Computed values

- C1 Ga2 Mn2 Y2 (C2/m, monoclinic): r²SCAN C11 161 GPa, C12 49.0 GPa, C13 32.2 GPa, C22 140 GPa, C23 76.1 GPa, C33 150 GPa